DFT results

| compound | symmetry | case | functional | remark | result |
|---|---|---|---|---|---|
| CuMgInTe3 (copper magnesium indium telluride) | Cm | - | r2SCAN+rVV10 | - | theoretical Kane energy of the transition across the least direct gap 1.65 eV |
| Al2ZnO4 spinel | - | - | DFT-r2SCAN | - | theoretical Kane energy of the transition across the least direct gap 8.39 eV |
| CrLaO4Cl | P21/c | - | r2SCAN+U | - | theoretical Kane energy of the transition across the least direct gap 0.03 eV; theoretical height of the onset of absorption above the band gap 0.13 eV; birefringence at 589 nm 0.127; refractive index at 589 nm 2.38 |
| InSiTe3 | P-31m | - | DFT-r2SCAN | - | theoretical Kane energy of the transition across the least direct gap 0.14 eV |
| Rb3Mo2Br9 (rubidium molybdenum bromide) | P63/mmc | - | r2SCAN+U+rVV10 | - | theoretical Kane energy of the transition across the least direct gap 0.00 eV; theoretical height of the onset of absorption above the band gap 0.31 eV |
| Ca4Mg3H14 (calcium magnesium hydride) | P-62m | gap: G0W0, wavelength: 589, thickness: 500 | DFT-r2SCAN | - | theoretical Kane energy of the transition across the least direct gap 0.12 eV |
| InSe3 (indium selenide) | P1 | - | DFT-r2SCAN | - | theoretical Kane energy of the transition across the least direct gap 0.13 eV |
| Sc2S3 (scandium sulfide) | Fddd | gap: G0W0, wavelength: 589, thickness: 500 | DFT-r2SCAN | - | theoretical Kane energy of the transition across the least direct gap 0.00 eV |
| Ga9CdSb9Se | R3m | - | DFT-r2SCAN | - | theoretical Kane energy of the transition across the least direct gap 1.84 eV |
| 8H-SiC | P63mc | - | r2SCAN+rVV10 | - | theoretical Kane energy of the transition across the least direct gap 0.00 eV |
| antiperovskite Mg3SbN | - | - | r2SCAN+rVV10 | - | theoretical Kane energy of the transition across the least direct gap 3.64 eV |
| Al2CuAsSe2 | I-4m2 | - | DFT-r2SCAN | - | theoretical Kane energy of the transition across the least direct gap 1.56 eV |
| CaF2 | Fm-3m | - | r2SCAN+rVV10 | - | theoretical Kane energy of the transition across the least direct gap 7.93 eV; theoretical height of the onset of absorption above the band gap 0.27 eV |
| Hg2CdTe2S | Cmc21 | - | DFT-r2SCAN | - | theoretical Kane energy of the transition across the least direct gap 6.70 eV |
| TmMn2O5 (thulium manganese oxide) | Pbam | gap: HSE06, wavelength: 365, thickness: 500 | DFT-r2SCAN | 4f levels left out | theoretical Kane energy of the transition across the least direct gap 0.00 eV |
| In2AgSbTe2 | I-4m2 | - | DFT-r2SCAN | - | theoretical Kane energy of the transition across the least direct gap 4.90 eV |